Simulation summary

| formula | symmetry | theory | volume [Å³/atom] |
|---|---|---|---|
| tetragonal Na2TaWO6 | I4/mmm, No. 139 | r2SCAN meta-GGA | 12.0 |
| tetragonal Li2LuScO4 | I-4m2, No. 119 | PBE0 | 11.1 |